Calculated properties

DFT-PBEsol predicts that BaLaS2F (P4/nmm) has a bulk modulus K of 55 GPa.